DFT results

Q: What does optB88-vdW//rev-vdW-DF2 give for the reaction Ru(MeCp)2* → Ru(MeCp)* + (MeCp)* on Ru(0001) precovered with 7.5 O per nm² (1.59 nm² cell) (remark: the same calculation in rev-vdW-DF2 missed its lab check on clean surfaces' barriers; the clean surface was searched harder than the layer; DFT didn't follow the whole path; the clean surface's value is doubtful)?
A: The ΔE<sub>a</sub>,app (covered − clean), with gas-phase reference states is 0.33 eV.

Task: estimate the rev-vdW-DF2 result for the reaction (CH3)3CNH2* → CH3C(CH2)(CH3)NH2* + H* on Rh(111) precovered with 1.9 acac per nm² (1.57 nm² cell, acac: acetylacetonate) (remark: this method missed its lab check on clean surfaces' barriers; the clean surface's cell may differ in width).
Answer: ΔE<sub>a</sub>,app (covered − clean), with gas-phase reference states 0.06 eV

Task: estimate the rev-vdW-DF2 result for Ir(hfac)(CO)<sub>2</sub>(ads) → Ir(hfac)(CO)(ads) + CO(ads) on Ir(211) bearing 2.2 Si atoms per square nanometre (1.82 nm² cell, hfac: hexafluoroacetylacetonate) (remark: this method missed its lab check on clean surfaces' barriers; it binds differently on the clean surface).
Answer: ΔE<sub>a</sub>,app (covered − clean), with gas-phase reference states 0.82 eV

Q: What does r²SCAN+rVV10//rev-vdW-DF2 give for the reaction Mo(CH2CHCH2)Cp(CO)2* → Mo(CH2CCH2)Cp(CO)2* + H* on Mo(321) precovered with 1.8 CH2CHCH2 per nm² (1.67 nm² cell) (remark: the same calculation in rev-vdW-DF2 missed its lab check on clean surfaces' barriers; the layer rearranges into a higher form than its reference, and a lower one may exist; the search may have missed a lower arrangement of the layer; the clean surface was searched harder than the layer; it binds differently on the clean surface)?
A: The ΔE<sub>a</sub>,app (covered − clean), with gas-phase reference states is 0.76 eV.